DFT results

Q: What does r2SCAN ΔSCF on r2SCAN+rVV10 geometries give for an F atom (in F6Mo; bonded to Mo, and to Ta of the surface; one of 4 alike) of reacted MoF6 (split into F5Mo (on N and Ta) and F (on Ta)) on distorted form of the adsorbate-free c-TaN(100) surface (0.65 nm⁻² coverage) (remark: its lab check passed, but had no case like this; the thin slab distorts; the surface is metastable, as it has a lower form; the slab is probably too thin, so it may be 0.4 eV off; other products may be lower)?
A: The F 1s core-electron binding energy (CEBE) from EF on a scale anchored to one measured line is 684.74 eV.

Q: What does r2SCAN-D4/SMD//B3LYP-D4 give for the combined attack of HF and H₃O⁺ on an In(OH)₂(H₂O)-OIn(OH)₂(H₂O) cluster representing In₂O₃ with In–O bond rupture in aqueous medium (1 M preassembled etchant plus 3 more explicit water molecules, initial binding of the incoming ligand at the metal, not the lowest channel identified) (remark: this method missed its lab check; the metal has fewer neighbors than in many solids, so may react far more easily than its film; the metal may hold too few waters; ωB97M-V's barriers on metals are below measured ones; forms with a further bridge, which can be much lower, were left out)?
A: The largest free energy barrier at 25 °C measured from the reactants or any preceding minimum is 66.8 kJ mol⁻¹.

Q: What does scalar-relativistic ωB97M-V give for the Ca + Sn system (two neutral atoms in free space) (lowest-energy state found, with respect to the isolated atoms) (remark: not checked against measurements)?
A: The V(r = 0.25 Å) is 10320.4 eV, the V(r = 0.3 Å) is 6792.9 eV, the V(r = 0.35 Å) is 4580.5 eV, the V(r = 0.4 Å) is 3217.0 eV, the V(r = 0.45 Å) is 2335.4 eV and the V(r = 0.5 Å) is 1746.2 eV.

Q: What does RPBE//rev-vdW-DF2 give for the bond scission of adsorbed CH₂CNHCH that gives CH₂CNHC* and H* on ruthenium (0001) (remark: not checked against measurements)?
A: The energy change of the surface reaction, each species adsorbed on its own is -0.18 eV.